First-principles data

Task: estimate the HSE result for Ga at the Au position in RhNiAuIn (F-43m) (1 in 8).
Answer: density of states within about 0.4 eV of the Fermi level 0.279 states/eV per atom

Q: What does GGA-PBEsol give for La26As13Te12Br (R3)?
A: The density of states within about 0.4 eV of the Fermi level is 0.512 states/eV per atom.

Task: estimate the PBEsol+SOC result for a neutral Sr interstitial in SrRh2O6 (P-31m) (27-atom cell).
Answer: density of states within about 0.4 eV of the Fermi level 0.705 states/eV per atom, net spin moment of the cell 5.913 μB, largest spin moment on one atom 0.568 μB and largest orbital moment on one atom, in size 0.048 μB

Task: estimate the r2SCAN+SOC result for TiAgCu4 (F-43m).
Answer: density of states within about 0.4 eV of the Fermi level 0.576 states/eV per atom

Q: What does HSE give for a neutral La vacancy in La2Pd3AuAs4 (P-4m2) (30-atom cell)?
A: The density of states within about 0.4 eV of the Fermi level is 0.302 states/eV per atom.

Task: estimate the vdW-DF result for Ti6N2O (P-31m).
Answer: density of states within about 0.4 eV of the Fermi level 0.742 states/eV per atom

Task: estimate the GGA-PBEsol result for Ag at the Cu position in Ca2Pt3CuGa4 (P-4m2) (1 in 4).
Answer: density of states within about 0.4 eV of the Fermi level 0.481 states/eV per atom

Q: What does HSE give for Pd3CuAu4 (Cmmm)?
A: The density of states within about 0.4 eV of the Fermi level is 0.272 states/eV per atom.

Q: What does GGA-PBEsol give for a neutral Au vacancy (10-fold site) in CaPd2Au10 (P-1) (26-atom cell)?
A: The density of states within about 0.4 eV of the Fermi level is 0.382 states/eV per atom.

Q: What does r2SCAN+rVV10 give for Na2TcI6 (R-3)?
A: The density of states within about 0.4 eV of the Fermi level is 0.833 states/eV per atom.

Q: What does GGA-PBEsol give for As at the P position (5-fold site) in MoP2 (Cmc2_1) (6.25% As)?
A: The density of states within about 0.4 eV of the Fermi level is 0.181 states/eV per atom.

Task: estimate the HSE result for neutral Ge on the Sn site in Yb2SnGe2 (P4/mbm) (30-atom cell) (remark: doubtful).
Answer: density of states within about 0.4 eV of the Fermi level 0.360 states/eV per atom

Q: What does HSE give for Ni at the Rh position in MnRhSi (Pnma) (12.5% Ni)?
A: The density of states within about 0.4 eV of the Fermi level is 0.227 states/eV per atom, the spin polarisation near the Fermi level is -15.25 %, the net spin moment of the cell is 30.52 μB and the largest spin moment on one atom is 3.965 μB.

Q: What does r²SCAN give for Mo at the Mn position in Hf2MnB2 (P4/mbm) (1 in 6)?
A: The density of states within about 0.4 eV of the Fermi level is 0.388 states/eV per atom.

Q: What does r²SCAN give for HfZrCN (I-4m2)?
A: The density of states within about 0.4 eV of the Fermi level is 0.229 states/eV per atom.

Task: estimate the GGA-PBEsol result for IrNi5Zn6 (Cmmm).
Answer: density of states within about 0.4 eV of the Fermi level 0.395 states/eV per atom, shear modulus (Hill average) 47.93 GPa, Young's modulus (Hill average) 132.2 GPa, Poisson's ratio (Hill average) 0.379, longitudinal speed of sound in a polycrystal 4.897 km/s and transverse speed of sound in a polycrystal 2.161 km/s

Task: estimate the LAK result for WAl5 (P6_322).
Answer: density of states within about 0.4 eV of the Fermi level 0.173 states/eV per atom

Q: What does HSE give for Zr substituting for Pt in Pt2Si (I4/mmm) (1 in 16)?
A: The density of states within about 0.4 eV of the Fermi level is 0.331 states/eV per atom.

Q: What does r2SCAN+rVV10 give for Ni at the As position in tetragonal Cu3AsS4 (1 in 5)?
A: The density of states within about 0.4 eV of the Fermi level is 0.308 states/eV per atom.

Q: What does DFT-LDA give for NbW3S7Se (Cm)?
A: The density of states within about 0.4 eV of the Fermi level is 0.287 states/eV per atom.

Task: estimate the rev-vdW-DF2 result for Ga at the Ge position in La10Ge3As3 (P-62m) (1 in 6).
Answer: density of states within about 0.4 eV of the Fermi level 0.955 states/eV per atom

Task: estimate the optB88-vdW result for P substituting for S (next to 1 Hf and 2 Sn) in Hf2NbSnS8 (P2/m) (1 in 16).
Answer: density of states within about 0.4 eV of the Fermi level 0.223 states/eV per atom

Q: What does r²SCAN give for Ba8AuN2 (C2/m)?
A: The density of states within about 0.4 eV of the Fermi level is 0.850 states/eV per atom.

Task: estimate the HSE result for Sr3Si5 (P31m).
Answer: density of states within about 0.4 eV of the Fermi level 0.235 states/eV per atom